Compound; Space group; Case; Method; Remark; Result
tungsten oxytribromide; C2/m; ε_[100] = -1%, uniaxial; r²SCAN+rVV10; without LO-TO splitting; top zone-centre optical mode 526 cm⁻¹
ZnFe7N2; I4/mmm; -; MS0; -; "average DOS within approximately ±0.2 eV of the Fermi level 0.663 states/eV per atom; degree of spin polarisation around E_F -67.85 %; max. atomic spin moment m_s 3.010 μB"